HfO2(001) [Pbca] deposited on cubic Bi4Si3O12(100) / r2SCAN+rVV10 with HSE06 band edges / hole barrier from HfO2 into Bi4Si3O12 -1.00 eV
monolayer WSSe (Se side down) on PdBi2 / r2SCAN+rVV10 with HSE06 band edges (remark: this method failed a lab check: a barrier's change between two contacts, against spectra) / n-type SBH 0.658 eV / p-type SBH 1.272 eV